Computed values

## unsupported 5-cation-layer Hf0.5Zr0.5O2 (101) slab cleaved from the tetragonal P42/nmc phase, indexing cell 3.6 × 3.6 × 5.2 Å, alternate-plane Hf/Zr order, substitution per face: 1 × (2 F for one O) per 45 Å²
one-shot HSE06 on r²SCAN+rVV10 orbitals and geometries results
remark: not checked against measurements; the bare film is only metastable
surface reaction energy for HF on the bare film, per O swapped for 2 F with H2O eliminated (negative if downhill): -2.471 eV
ionisation energy change ΔIE from the bare film (bulk band-edge reference, two-face average): 0.78 eV

## unsupported 6-cation-layer ZrO2 (110) slab cleaved from the tetragonal P42/nmc phase, Miller indices referred to a 3.6 × 3.6 × 5.2 Å cell, 2 NH3 adsorbed per 26 Å² surface cell on each side
r²SCAN on r²SCAN+rVV10 geometries results
remark: not checked against measurements; the bare film is only metastable; it may have no barrier to the lower form; only metastable
total-energy change on adsorption per NH3 added to the pristine slab (negative if stabilizing): -0.810 eV

## a free-standing (101) film of 5 cation layers cut from tetragonal (P42/nmc) HfO2, indexed on a 3.6 × 3.6 × 5.2 Å cell, with 1 × (O added as a peroxide) on each face per 45 Å² cell
one-shot HSE06 on r²SCAN+rVV10 orbitals and geometries results
remark: not checked against measurements; the bare film is only metastable
oxygen adsorption energy E_ads per adatom in the peroxo configuration, with respect to the clean film and O2 (exothermic if negative): -0.027 eV
ionisation energy change ΔIE from the bare film (bulk band-edge reference, two-face average): 0.60 eV